DFT results

| Formula | Case | Theory | Average Bader charge on the bonded Cl neighbours prior to recoil [e] |
|---|---|---|---|
| Cl-modified GaAs(110) (5.9 Cl nm⁻² added to the bare surface) | recoil ejection of GaCl from the surface, kick away from the surface along its normal, on GaCl as a whole, 2 Ga-As and 1 Ga-Cl anchoring bonds, Ga 1.95 Å below the topmost atom, 1.35 nm² cell, 0 K | r²SCAN | -0.58 |